DFT results

## monoclinic ordered Ge1.5Si1.5N4 in C2, no. 5
SevenNet-0 (machine-learned potential) results
bulk modulus: 220 GPa